Simulation summary

compound & case & method & remark & log10 of the equilibrium fractional coverage by the intact molecule, ignoring reactions (250 °C) \\
\hline
amorphous SiO₂ with 4.1 OH/nm² & (cyclopentadienyl)tris(dimethylamido)hafnium adsorbed on a full inhibitor layer of HCOOH (bound by HCOOH + OH* → CHO2* + H2O; 4.1 per nm²), 1.45 nm² cell, gas at 10 Pa & transition-state theory on ωB97M-V//r2SCAN+rVV10 & not checked against measurements; one patch of a glass that a learned potential made; the slab has a lower form; with estimated vibrations & -9.2 \\
a-Si₃N₄ (F: 4.3 nm⁻², NH: 4.3 nm⁻²) & Mo(CO)6 adsorbed, 1.16 nm² cell, gas at 10 Pa & transition-state theory on HSE06-D3(BJ)//r2SCAN+rVV10 & not checked against measurements; one patch of a glass that a learned potential made; the slab has a lower form & -7.0 \\
clean Ru(0001) & bis(ethylcyclopentadienyl)ruthenium adsorbed on a full inhibitor layer of acetylacetone (enol) (bound by Hacac → C5H7O2* + ½ H2; 2.5 per nm²), 1.57 nm² cell, gas at 10 Pa & transition-state theory on r2SCAN+rVV10 & not checked against measurements; with estimated vibrations & -6.1 \\
amorphous HfO₂ with 6.7 OH/nm² & H2O adsorbed on a full inhibitor layer of pyrrole (bound by pyrrole + OH* → C4H4N* + H2O; 3.3 per nm²), 1.19 nm² cell, gas at 10 Pa & transition-state theory on HSE06-D3(BJ)//r2SCAN+rVV10 & r2SCAN+rVV10 missed its lab check on layers' densities and losses; one patch of a glass that a learned potential made & -3.2 \\